Compound, Symmetry, System, Functional, Remark, Result
V2Mo2S4Te3Se, Pm, -, TM, -, density of states within about 0.4 eV of the Fermi level 0.294 states/eV per atom; spin polarisation near the Fermi level -36.20 %; largest spin moment on one atom 0.847 μB
Ta3Si5C8, P3m1, "N substituting for C (site 3 of 8), 3.12% N", r2SCAN-L, -, density of states within about 0.4 eV of the Fermi level 0.293 states/eV per atom
LaY2Ga6, P-31m, "Al substituting for Ga, 1 in 18", r2SCAN+SOC, -, density of states within about 0.4 eV of the Fermi level 0.404 states/eV per atom
dimagnesium silicide, Pnma, "Sn-on-Mg substitution (Sn(Mg)) (12-fold site), 1 in 16", r2SCAN+SOC, -, density of states within about 0.4 eV of the Fermi level 0.197 states/eV per atom
Hf2TiTe6, -, sheet, SOGGA, doubtful, density of states within about 0.4 eV of the Fermi level 0.339 states/eV per atom
Cu3Mn3Se8, R-3m, -, optB86b-vdW, -, density of states within about 0.4 eV of the Fermi level 0.588 states/eV per atom; spin polarisation near the Fermi level -14.65 %; largest spin moment on one atom 2.535 μB
Mn3Ni, I4/mmm, "Mg substituting for Mn (site 1 of 2), 1 in 24", DFT (PBEsol), doubtful, density of states within about 0.4 eV of the Fermi level 1.196 states/eV per atom; spin polarisation near the Fermi level 24.17 %; net spin moment of the cell 11.23 μB; largest spin moment on one atom 1.602 μB
PdSe3Sn, -, "P-on-Se substitution (P(Se)) (next to 3 Pd) in a sheet, 1 in 12", HSE06 hybrid DFT, "doubtful: the average over energy may be far from the value at the Fermi level itself, and can even change the other way", density of states within about 0.4 eV of the Fermi level 0.239 states/eV per atom
Au10CaCu2, P-1, "neutral missing Au atom (v(Au)) (12-fold site), 26-atom cell", r2SCAN+D4, -, density of states within about 0.4 eV of the Fermi level 0.270 states/eV per atom
Sn3Ge2, Cm, "neutral Sn vacancy (site 2 of 6), 30-atom cell", HSE06 hybrid DFT, -, density of states within about 0.4 eV of the Fermi level 0.229 states/eV per atom
Ba2WInO6, Fm-3m, "Ca substituting for Ba, 1 in 8", BLYP, "doubtful: the average over energy may be far from the value at the Fermi level itself, and can even change the other way", density of states within about 0.4 eV of the Fermi level 0.574 states/eV per atom
NiAs-type aluminum monophosphide, -, "Ir-on-Al substitution (Ir(Al)), 1 in 24", DFT-LDA, -, density of states within about 0.4 eV of the Fermi level 0.179 states/eV per atom
Al12NiRu, Amm2, -, WC, -, density of states within about 0.4 eV of the Fermi level 0.404 states/eV per atom
Cu3AsS4, P-43m, "In substituting for As, 1 in 4", r2SCAN+SOC, -, density of states within about 0.4 eV of the Fermi level 0.413 states/eV per atom
AgCuLaY, F-43m, "Gd-on-Y substitution (Gd(Y)), 1 in 8", DFT (PBEsol), -, density of states within about 0.4 eV of the Fermi level 1.038 states/eV per atom; spin polarisation near the Fermi level -8.27 %; net spin moment of the cell 7.192 μB; largest spin moment on one atom 7.053 μB
HfN2Sn2Zr3, P3m1, -, HSE06 hybrid DFT, doubtful, density of states within about 0.4 eV of the Fermi level 0.406 states/eV per atom